Q: What does DFT (PBEsol) give for PdRu2Hf3 (P4/mmm)?
A: The K0 is 191 GPa.

Task: estimate the DFT (PBEsol) result for ordered Cs1.25K0.75S0.5Se0.5 (Cm) (-1.2% [100] uniaxial strain).
Answer: softest optical mode frequency at q = 0 (negative if unstable) 34.05 cm⁻¹, direction-averaged optical dielectric constant 3.555 and n∞ (orientational average) 1.885